DFT results

Formula, Symmetry, System, Theory, Remark, net magnetization [μB/atom], experiment
PtPdCo2, #12, -, WC, -, 1.09, -
CoNiCu2, #25, +1% strain applied along the [001] axis, DFT-LDA, -, 0.50, -
PbTi2NbO6, #123, -, DFT (PBEsol), -, 0.00, -
Fe2CoNi, #123, -, DFT (PBEsol), -, 1.60, -
WNb2Mo3Co7, #160, -, r2SCAN meta-GGA, -, 0.87, -
VSnO4, Cmmm, at 3 GPa, AM05, -, 0.17, -
H2FeO2, #164, -, HSE06 hybrid DFT, -, 0.80, -
bixbyite vanadium sesquioxide, -, -, AM05, -, 0.80, -
Pb2BiVO6, #123, under 12 GPa pressure, HSE06 hybrid DFT, not the ground state, 0.11, -
Na2Cu2TeO6, #12, +1.5% strain applied along the [001] axis, r2SCAN meta-GGA, -, 0.00, -
Co6TiSiGe5, P6mm, -, DFT-LDA, -, 0.00, -
RuFe3Pb4, #146, -, DFT-LDA, -, 0.84, -
CoCu3, #65, -, BLYP, -, 0.33, -
ordered TiS1.5Te0.5, #156, lattice parameters set to Mo2S3Te values, DFT (PBE), -, 0.07, -
Na2NiAlF7, Imma, +1.2% shear strain between [100] and [001], HSE06 hybrid DFT, -, 0.18, "unstrained Na2NiAlF7 (Imma): saturation moment per atom 0.0136 μB (spontaneous moment, extrapolated to 0 K, magnetisation)"
MnFeNi6, #123, "+2.4% (110) biaxial strain, out-of-plane dimension fixed", DFT (PBE), -, 1.28, -
manganese selenide, #194, +0.5% strain applied along the [0001] axis, r2SCAN meta-GGA, -, 0.00, -
MnFePtNi, Pmm2, -0.5% biaxial strain in the (001) plane, DFT-LDA, -, 0.00, -
DyTaO4, P2/c, "-3% uniaxial strain along [010], other dimensions held", SCAN, not the ground state, 0.83, -
Li3Co2AuO6, #12, lattice parameters set to Li3Co2CuO6 values, DFT (PBEsol), -, 0.11, -
PdCo3, #166, -, rSCAN, -, 1.51, -
B2 NiMn, -, -, DFT (PBE), -, 2.26, -
neodymium dioxide, #225, under 4 GPa pressure, DFT (PBEsol), -, 0.67, -
Hf2TiVS8, #6, -, DFT (PBE), -, 0.08, -